[HSE06-D3//r2SCAN+rVV10] hydroxylated wurtzite ZnO(0001) (5.6 bridging OH per nm²) with adsorbed HF, coverage 0.92 per nm², reacted: split into F (on Zn) and H (on O), 1 F-H bond opened (remark: not checked against measurements; the slab has an unscreened polarization field; other products may be lower): adsorption energy of the reacted state relative to the gas-phase molecule (negative if exothermic) = -1.71 eV